Simulation summary

We ran PBEsol on Zn7Se2Te5 (R3m) and found that its mean electron mass is 0.09 m_e.
We ran HSEsol+SOC on InSeO3F (P21/m) and found that its mean electron mass is 0.59 m_e.
We ran r2SCAN on InGaAlN3 (Cmc21) and found that its mean electron mass is 0.19 m_e.
When KAuS2 (P4/mbm) is calculated with HSE06, the mean electron mass is 0.66 m_e.
When As4O5 (P21/m) is calculated with PBEsol+D3(BJ), the mean electron mass is 0.61 m_e.
We ran r2SCAN on MgK2ZnH4F2 (I4/mmm) and found that its mean electron mass is 0.41 m_e.
When Cu2Al2SeS3 (C2) is calculated with r2SCAN, the mean electron mass is 0.25 m_e.
We ran HSE12 on Sc2SnO5 (Cmc21) and found that its mean electron mass is 0.46 m_e.
We ran PBEsol on SrAl2Se4 (P4/nbm) and found that its mean electron mass is 0.39 m_e.
When CsMgBeF5 (P1) is calculated with r2SCAN, the mean electron mass is 0.59 m_e.
We ran PBEsol on RbZn4P3 (R-3m) (remark: doubtful: the gap is so narrow that the bands may be inverted) and found that its mean electron mass is 0.29 m_e.
We ran GAM on Rb2AuF (R-3m) and found that its mean electron mass is 0.44 m_e.
We ran AM05 on ScGaAl2N4 (Cm) and found that its mean electron mass is 0.29 m_e.
We ran r2SCAN on RbClF (I4/mmm) and found that its mean electron mass is 1.78 m_e.
We ran r²SCAN+D3(BJ)-ATM on Ga5BP6 (Pmm2) and found that its mean electron mass is 0.49 m_e.
We ran PBEsol on Ba4N2FBr (R-3m) and found that its mean electron mass is 0.59 m_e.